Computed values

TaCu$_2$ (#191) by r2SCAN+SOC → density of electronic states g(E) within roughly 0.2 eV on either side of the Fermi level 0.324 states/eV per atom, avg. Fermi velocity v$_F$ 5.418 10⁵ m/s
BaPdIn (#12), (001) slab, d$_{slab}$ = 5.7 Å by PBEsol (remark: doubtful) → density of electronic states g(E) within roughly 0.2 eV on either side of the Fermi level 0.679 states/eV per atom
rhombohedral Pd4Sc2LaMg (#166), (11-20) slab, 11.4-Å-thick slab by r2SCAN+D3(BJ)-ATM → density of electronic states g(E) within roughly 0.2 eV on either side of the Fermi level 0.681 states/eV per atom
Ti3FeRh2 (P4/mmm) by PBEsol → density of electronic states g(E) within roughly 0.2 eV on either side of the Fermi level 0.912 states/eV per atom
PtTe$_5$ (#65), (100) slab, d$_{slab}$ = 4.1 Å by r2SCAN+SOC (remark: doubtful) → density of electronic states g(E) within roughly 0.2 eV on either side of the Fermi level 0.641 states/eV per atom
TiCuSb (#139), (001) slab, d$_{slab}$ = 13.4 Å by SG4 → density of electronic states g(E) within roughly 0.2 eV on either side of the Fermi level 0.716 states/eV per atom
SmSF (P4/nmm) by r2SCAN → density of electronic states g(E) within roughly 0.2 eV on either side of the Fermi level 0.789 states/eV per atom, spin polarization P close to the Fermi level 98.80 %, largest on-site spin moment 5.128 Bohr magnetons
Hf3Zr3GaBi2 (P-62m), (10-10) surface, 6.6 Å film by r2SCAN → density of electronic states g(E) within roughly 0.2 eV on either side of the Fermi level 1.050 states/eV per atom
MnCoPtGa (F-43m), (110) surface, 4.2 Å film by r2SCAN → density of electronic states g(E) within roughly 0.2 eV on either side of the Fermi level 0.551 states/eV per atom, spin polarization P close to the Fermi level -18.31 %, largest on-site spin moment 3.997 Bohr magnetons
RuB$_2$, (100)-oriented film, approximately 10 Å thick, with Ir on the outermost Ru sites by r2SCAN+rVV10 → density of electronic states g(E) within roughly 0.2 eV on either side of the Fermi level 0.241 states/eV per atom
Ni$_2$AgAl$_3$ (#156), (11$\bar{2}$0) slab, d$_{slab}$ = 4.2 Å by r2SCAN (remark: doubtful) → density of electronic states g(E) within roughly 0.2 eV on either side of the Fermi level 0.820 states/eV per atom
Co$_4$Ni$_5$ (#139), (100) slab, d$_{slab}$ = 3.7 Å by LDA → density of electronic states g(E) within roughly 0.2 eV on either side of the Fermi level 1.529 states/eV per atom, spin polarization P close to the Fermi level -75.23 %, largest on-site spin moment 1.887 Bohr magnetons
ZrMnPt$_2$ (#119), (100) slab, d$_{slab}$ = 7.8 Å by HSE06 → density of electronic states g(E) within roughly 0.2 eV on either side of the Fermi level 0.435 states/eV per atom, spin polarization P close to the Fermi level 17.32 %, largest on-site spin moment 4.508 Bohr magnetons
Zr4C2TeSe (P-6m2), (11-20) surface, 8.7 Å film by HSEsol → density of electronic states g(E) within roughly 0.2 eV on either side of the Fermi level 0.466 states/eV per atom
MgRuCoGe (#216), (110) slab, d$_{slab}$ = 14.6 Å by r2SCAN → density of electronic states g(E) within roughly 0.2 eV on either side of the Fermi level 0.623 states/eV per atom
Sr$_3$Al$_2$Si$_2$ (#71), (010) slab, d$_{slab}$ = 7.1 Å by PBEsol → density of electronic states g(E) within roughly 0.2 eV on either side of the Fermi level 0.622 states/eV per atom